Computed values

At the r2SCAN+rVV10 level, orthorhombic LaHfAsS2 (Pnma) shows a net magnetization of 0.00 Bohr magnetons per atom.

At the DFT-r2SCAN level, hexagonal Sr2Th3Si3C (P63/mcm) shows a net magnetization of 0.00 Bohr magnetons per atom.

At the DFT-r2SCAN level, tetragonal CuZn2GaTe4 (I-42m) shows a net magnetization of 0.00 Bohr magnetons per atom.

According to DFT-PBEsol, rhombohedral MoCr3Ge4 (R3) has a net magnetization of 0.39 Bohr magnetons per atom.

According to DFT-HSE06, tetragonal ZnCN2 (I-42d) has a net magnetization of 0.00 Bohr magnetons per atom.

At the DFT-r2SCAN level, hexagonal YTaN2 (P63/mmc) shows a net magnetization of 0.00 Bohr magnetons per atom.

At the DFT-r2SCAN level, tetragonal Sr2Al7Ge (P4/mmm) shows a net magnetization of 0.00 Bohr magnetons per atom.

At the HSEsol level, tetragonal ordered ZnTe0.8Se0.2 (I-4) shows a net magnetization of 0.00 Bohr magnetons per atom.